Calculated properties

1. InGa2Al3N6 in Cm: GGA-PBEsol shortest interatomic contact 1.873 Å
2. W2MoSi6 in C2/m: GGA-PBE shortest interatomic contact 2.604 Å
3. ordered Sb2Se0.5Te2.5 in Cm: GGA-PBE shortest interatomic contact 2.787 Å
4. In2O3 in C2/m: GGA-PBEsol shortest interatomic contact 2.055 Å
5. LuNbO4 in P2_1: GGA-PBE shortest interatomic contact 1.909 Å
6. In4NPAs2 in Cm: GGA-PBE shortest interatomic contact 2.198 Å
7. Al2Cu in C2/m: GGA-PBE shortest interatomic contact 2.613 Å
8. Ga3As2Sb in Cc: GGA-PBEsol shortest interatomic contact 2.455 Å
9. In3Al2PAs4 in Cm: GGA-PBE shortest interatomic contact 2.384 Å
10. HfSe2 in P2_1/c: r²SCAN shortest interatomic contact 2.617 Å
11. Si2GeN4 in P2_1/m: GGA-PBE shortest interatomic contact 1.745 Å
12. Fe2GaAs in P2_1: LDA shortest interatomic contact 2.286 Å
13. ordered Hf0.5Zr0.5O2 in P2_1/m: GGA-PBEsol shortest interatomic contact 2.065 Å
14. M-YTaO4 in C2/c: GGA-PBE shortest interatomic contact 1.880 Å
15. ZnWO4 in P2/c: r²SCAN shortest interatomic contact 1.800 Å
16. Pt3Ge in C2/m: GGA-PBEsol shortest interatomic contact 2.452 Å
17. monoclinic ZrO2 in P2_1/c: GGA-PBE shortest interatomic contact 2.059 Å
18. PdNiGeSi in P2_1/m: GGA-PBEsol shortest interatomic contact 2.263 Å
19. Sn2Sb2Se5 in Cm: GGA-PBE shortest interatomic contact 2.696 Å
20. ordered W0.5Mo0.5 in P2_1/m: GGA-PBE shortest interatomic contact 2.743 Å
21. TiWNi4 in C2/m: GGA-PBEsol shortest interatomic contact 2.511 Å
22. Li4CdP2 in R-3m, (11-20) surface, 4.4 Å film: GGA-PBE (remark: doubtful) shortest interatomic contact 2.373 Å
23. Hf3TiNb2N6 in C2/m: GGA-PBE shortest interatomic contact 2.164 Å
24. PdNi5 in C2/m: GGA-PBEsol shortest interatomic contact 2.399 Å